DFT results

Calculations on the (10-10) surface of NbCr2 (P63/mmc) (4.2 Å film) with r2SCAN yield a specific surface energy of 3.16 J/m2.
Calculations on a (110)-oriented surface of tetragonal MoO4Zr (I41/amd) (8.8 Å film) with PBEsol yield an electron affinity of 3.27 eV.
Calculations on monoclinic MoS3SeV (Cm) with PBEsol+DMFT yield a largest screened d-shell local moment in the paramagnetic phase of 0.495 μ_B, a maximum equal-time d-shell moment of 1.819 μ_B and a quasiparticle mass enhancement factor m*/m_b of 1.466.
Calculations on orthorhombic AsSY (Pnma) with CAM-B3LYP (remark: doubtful: the cell isn't fully relaxed) yield a computed largest energy gap near the Fermi level of 1.492 eV and a computed energy separation between the highest filled and lowest empty states of 1.492 eV.